Computed values

orthorhombic PtSi, Pd replacing Pt (PdPt), 25% Pd doping, -2% biaxial strain in the (001) plane by LDA → density of states within about 0.4 eV of the Fermi energy 0.248 states/eV per atom
Bi₂Sb₂Se₃TeS₂ in #8 by PBE+D3(BJ) → average distance from Te to its 3 nearest neighbors 2.978 Å, average distance from S to its 3 nearest neighbors 2.821 Å
Nb₂CN in #123 by WC (remark: doubtful) → density of states within about 0.4 eV of the Fermi energy 0.444 states/eV per atom
Hf2CH in R-3m, P substituting for C, 1 in 7 by PBE (remark: doubtful: it includes the strain energy of another functional's geometry) → ΔE_sub 0.57 eV